{"formula": "barium silver telluride (BaAg2Te2)", "sg": "Pnma", "case": "(010) slab, 6.9 Å film", "xc": "PBEsol", "E_vac − E_VBM [eV]": 4.07}